Within LDA, a (0001)-oriented surface of Cu3Sn (space group P63/mmc) (8.5 Å thick film) (remark: doubtful: it includes the strain energy of another functional's geometry) is found to have an E_surf of 1.28 J/m².

Within PET-MAD-S 1.6+D3(BJ) (machine-learned potential), a (001)-oriented surface of zirconium disulfide (ZrS2) (space group P21/c) (6.2 Å thick film) is found to have an E_surf of 0.79 J/m².

Within RPBE, a (111)-oriented surface of cobalt (Co) (space group Fm-3m) (4.0 Å thick film) (remark: doubtful: it includes the strain energy of another functional's geometry) is found to have an E_surf of 2.19 J/m². In experiments on Co (Fm-3m), the mean surface energy is 2.282 J/m² (high temperature, near melting point).

Within PBEsol, a (110)-oriented surface of AgPAsI (space group Pmm2) (8.2 Å thick film) is found to have an E_surf of 0.08 J/m².